Simulation summary

Y3Au3Ga8 (space group C2/m) / DFT (r2SCAN) / formation energy -0.61 eV per atom
orthorhombic CrB / DFT (r2SCAN) / formation energy -0.42 eV per atom [expt.: formation enthalpy = -0.391 eV/atom (orthorhombic)]
monoclinic Ba1 Ni2 Sn2 (space group C2/m, monoclinic) / DFT (r2SCAN) / formation energy -0.41 eV per atom
cubic Ga16 Hf6 Pd7 (space group Fm-3m, cubic) / DFT (r2SCAN) / formation energy -0.55 eV per atom